| Compound | System | Theory | Total IAO charge on the outer water molecules [e] |
|---|---|---|---|
| [In(C2H4NO2)2(H2O)2]⁺ in aqueous solution | octahedral, singlet, ligand bound by 2 amine N and 2 carboxyl O; ligand, in any protonation state: glycinate | ωB97M-V/SMD//B3LYP-D4 with 12 explicit outer waters | 0.18 |
| [Zn(C3H2O4)2(H2O)]²⁻ in aqueous solution | trigonal bipyramidal, singlet, ligand bound by 4 carboxyl O; ligand, in any protonation state: malonate | ωB97M-V/SMD//B3LYP-D4 with 12 explicit outer waters | -0.44 |
| aqueous [CoCl3(OH)]²⁻ | tetrahedral, quartet | ωB97M-V/SMD//B3LYP-D4 with 12 explicit outer waters | -0.52 |
| [Ru(C6H4NO2)(H2O)4]²⁺(aq) | octahedral, doublet, ligand bound by 1 carboxyl O and 1 ring N; ligand, in any protonation state: picolinate | ωB97M-V/SMD//B3LYP-D4 with 12 explicit outer waters | 0.64 |